Simulation summary

[r²SCAN+rVV10] tetragonal CrSn3P4 [P4/mmm, No. 123]: calculated density = 5.58 g/cm3, E_compound − E_competing phases = 149 meV/atom, cohesive energy Ec = 3.60 eV per atom, N(EF) = 0.29 per eV per atom
[r2SCAN] tetragonal Hf2VN4 [P4/nmm, No. 129]: calculated density = 9.29 g/cm3, E_compound − E_competing phases = 143 meV/atom, cohesive energy Ec = 6.71 eV per atom, N(EF) = 0.25 per eV per atom
[r2SCAN] monoclinic MgInZrN3 [P2/c, No. 13]: calculated density = 6.37 g/cm3, E_compound − E_competing phases = 69 meV/atom, cohesive energy Ec = 5.06 eV per atom
[r2SCAN] monoclinic Y3FeNi [C2/m, No. 12]: volume per atom = 23.5 A^3/atom
[r²SCAN+DMFT at 600 K, paramagnetic] tetragonal LaCoN [P42/mmc, No. 131], double counting: following, bands: r2scan, kelvin: 600: DMFT gap in the paramagnetic phase = 0.0 eV
[HSE06] tetragonal Rh2Pd2CdZn3 [P4/mmm, No. 123]: bulk modulus K at the HSE06 level = 154 GPa, elastic shear modulus μ at the HSE06 level = 61 GPa, Young's modulus calculated with HSE06 = 161 GPa
[r2SCAN] orthorhombic Mo3CrRh11Pt [Amm2, No. 38]: bulk elastic modulus = 277 GPa
[r²SCAN+U] monoclinic AlVBO5 [P21/c, No. 14]: calculated density = 3.32 g/cm3, E_compound − E_competing phases = 35 meV/atom